Formula	Symmetry	System	Functional	Remark	Result
(11-20)-oriented hexagonal Ca3SeC3 surface	P-6m2, #187	4.0 Å slab	sX-LDA	-	calculated band gap 1.03 eV
(110)-oriented tetragonal ordered AlP0.5Sb0.5 surface	I-42d, #122	8.2 Å slab	r2SCAN+D3(BJ)	-	calculated band gap 1.27 eV
monoclinic ordered Ge0.9375Si0.0625	Cm, #8	V_Ge[0] defect (site 13 of 15), 64-atom supercell	HSE06	-	calculated highest occupied to lowest unoccupied eigenvalue gap 0.000 eV
(110)-oriented orthorhombic CoAsO4 surface	Imma, #74	10.0 Å slab	HSE12	-	EA 4.07 eV
tetragonal La3O4At	P4/mmm, #123	Se_O defect, 1 out of 16	HSE06	-	calculated largest spacing between adjacent energy levels near the Fermi level 2.743 eV; calculated highest occupied to lowest unoccupied eigenvalue gap 2.743 eV
ScPbIO6	P312	neutral H interstitial, 27-atom cell, from the pure elements	PBEsol	-	defect formation enthalpy ΔH_f -0.51 eV
(010)-oriented monoclinic ordered Cd0.25Zn0.75Te surface	Cm, #8	10.9 Å slab	HSE06	-	surface energy σ 0.25 J/m^2
monoclinic Hf6CuZn5	C2/m, #12	V_Hf[0] defect (next to 1 Cu and 7 Zn), 24-atom supercell	r2SCAN+SOC	-	DOS within ~0.4 eV of E_F 0.779 states/eV per atom
Cd2SSe	Pmm2	neutral Cd vacancy (site 2 of 6), 32-atom cell, from the pure elements	r2SCAN+rVV10	-	defect formation enthalpy ΔH_f 4.39 eV
half-Heusler TiPtGe	F-43m	-	r2SCAN-L	-	calculated largest spacing between adjacent energy levels near the Fermi level 0.970 eV; calculated highest occupied to lowest unoccupied eigenvalue gap 0.970 eV
tetragonal La3YGa4	P4/mmm, #123	-	PBEsol	-	DOS within ~0.4 eV of E_F 0.635 states/eV per atom
cubic Co4AgSe8	F-43m, #216	-	r2SCAN+rVV10	-	DOS within ~0.4 eV of E_F 0.531 states/eV per atom
Sr4Mg5La	P4/mmm	-	r2SCAN+SOC	doubtful: it includes the strain energy of another functional's geometry	heat of formation -0.06 eV per atom
(10-10)-oriented rhombohedral Ba2Pt2Al surface	R-3m, #166	5.0 Å slab	SCAN+rVV10	doubtful: it includes the strain energy of another functional's geometry	surface energy σ 0.91 J/m^2
Cs2TaSBr5	I4mm	I substituting for Br (site 2 of 2), 1 in 20	optB88-vdW	doubtful: it includes the strain energy of another functional's geometry	substitution energy E_sub 0.61 eV
(110)-oriented monoclinic Fe2Pt4Ni3 surface	C2/m, #12	10.2 Å slab	PBEsol	-	DOS within ~0.2 eV of E_F 1.103 states/eV per atom; spin polarization P close to the Fermi level -42.58 %; maximum local spin moment 3.172 μB